Simulation summary

reaction RuCp2* + O* → Ru(cyclo[CCHCHCHCH])(Cp)* + OH* on Ru(0001) precovered with 10.1 O per nm², surface cell area 1.59 nm² by RPBE//rev-vdW-DF2 (remark: the barrier may be too high, as the path starts above the reactants' lowest state) => E_TS − E_IS, with the reactants adsorbed separately as the initial state 1.96 eV
elementary reaction ZrCl4(ads) + AlI3(ads) → AlClI3(ads) + ZrCl3(ads) on the Al-terminated (110) surface of ZrAl3 (D0_23) by RPBE//rev-vdW-DF2 (remark: a lower path, on which other bonds change too, may exist; a much lower path may exist; further bonds break past the saddle) => E_TS − E_IS, with the reactants adsorbed separately as the initial state 2.22 eV
the reaction H2O* + O* → 2 OH* on Rh(100) by rev-vdW-DF2 (remark: this method missed its lab check; the saddle is mainly another motion than the bond's breaking; the top lies below the separated reactants or products) => E_TS − E_IS, with the reactants adsorbed separately as the initial state -0.07 eV
the reaction (EtCp)* + O* → cyclo[C(CH2CH2)CHCHCHCH]* + OH* on Ir(100) by rev-vdW-DF2 (remark: this method missed its lab check) => E_TS − E_IS, with the reactants adsorbed separately as the initial state 0.90 eV
HCOOH* + Br* → HCOO* + HBr* on Mo(111) by optB88-vdW//rev-vdW-DF2 (remark: the same calculation in rev-vdW-DF2 missed its lab check; the path's real top is probably higher; only an estimate, as no saddle converged) => E_TS − E_IS, with the reactants adsorbed separately as the initial state 1.49 eV
reaction NH3* + F* → NH2* + HF* on Mo/Si-terminated tetragonal MoSi2(110) by optB88-vdW//rev-vdW-DF2 (remark: the same calculation in rev-vdW-DF2 missed its lab check) => E_TS − E_IS, with the reactants adsorbed separately as the initial state 1.30 eV
conversion of adsorbed AlH3 and adsorbed NiCl2 into adsorbed AlH3Cl and adsorbed NiCl on Al-terminated NiAl(100) by RPBE//rev-vdW-DF2 => E_TS − E_IS, with the reactants adsorbed separately as the initial state 0.47 eV